crystal  space group  functional  E_f [eV atom⁻¹]
FeGa4  Im-3m  r²SCAN  -0.08
ThPd2Zn9  I41/amd, no. 141  r²SCAN  -0.39
Ag8HgCd3Zn12Ga8S32  P1, no. 1  r2SCANh  -0.80
Sr2Bi2O2S3  C2/m, no. 12  r²SCAN  -1.72